First-principles data

- bare Si(100), with buckled dimers (p(2×2)), one impact of a neutral 25 eV C atom, incident along the normal, aimed at a point 0.1 Å from the highest Si atom, on a line that passes 0.10 Å from Si at the top and 1.82 Å from Si 1.4 Å below the top, slab at 0 K: r2SCAN+rVV10 on r2SCAN geometries (remark: not checked against measurements; not converged with the k-mesh; one trajectory, not a mean) total-energy difference, final state (relaxed slab, departed species at rest) minus initial state (undisturbed slab, free projectile) 4.73 eV